crystal  space group  case  method  remark  surface formation energy [J m⁻²]
(110) Ag5Al4 surface  No. 139  12.3-Å-thick slab  r²SCAN  -  1.0
(110) WCo2Al surface  No. 123  9.6-Å-thick slab  EAM (force field)  -  1.9
(100) KHBr2 surface  No. 140  7.3-Å-thick slab  HISS+SOC  doubtful: it includes the strain energy of another functional's geometry  0.0
(010) Ti3Ru surface  No. 71  13.3-Å-thick slab  HSE  doubtful: it includes the strain energy of another functional's geometry  2.3
(11-20) Li2UN2 surface  No. 164  3.4-Å-thick slab  PBEsol+SOC  -  1.1
(100) TaIr5 surface  No. 65  7.7-Å-thick slab  HSE  doubtful: it includes the strain energy of another functional's geometry  3.6
(11-20) V4InGaC2 surface  No. 187  7.4-Å-thick slab  HSE  doubtful: it includes the strain energy of another functional's geometry  2.5
MgTiIrPt  I-4m2  (100) surface, 10.3 Å film  rMS-RPBEl  doubtful: it includes the strain energy of another functional's geometry  2.1
LaCu2P2  P4/nmm  (100) surface, 8.4 Å film  r2SCAN+SOC  doubtful: it includes the strain energy of another functional's geometry  0.8
(100) TaCo3 surface  No. 139  7.2-Å-thick slab  SevenNet-0 (machine-learned potential)  -  2.3
TaRh3  P63/mmc  (0001) surface, 8.8 Å film  TM  doubtful: it includes the strain energy of another functional's geometry  2.9
(001) BaIrGe surface  No. 198  6.7-Å-thick slab  r2SCAN+D3(BJ)-ATM  -  1.0